DFT results

| compound | space group | functional | Y 4d partial density of states at the Fermi level per eV per Y atom | Ir 5d partial density of states at the Fermi level per eV per Ir atom | In 5s partial density of states at the Fermi level per eV per In atom | In 5p partial density of states at the Fermi level per eV per In atom |
|---|---|---|---|---|---|---|
| Y3IrIn5 | P-62m | r2SCAN meta-GGA | 0.44 | 0.23 | 0.023 | 0.22 |